## hexagonal yttrium disilicide, dilute Rh impurity
r²SCAN results
solution energy of Rh: -3.13 eV
heat of solution of rhodium at its solubility limit: -0.97 eV
volume change per Rh solute atom: -2.3 Å³

## ScGe2 in Cmcm, (151) surface
r²SCAN results
workfunction: 3.6 eV

## PbCdTe₂ in R3̄m
r2SCAN+rVV10 results
calculated Eg: 0.0 eV

## Hf₅Sn₂N₃ in R3̄m
r²SCAN results
ΔHf: -1.2 eV atom⁻¹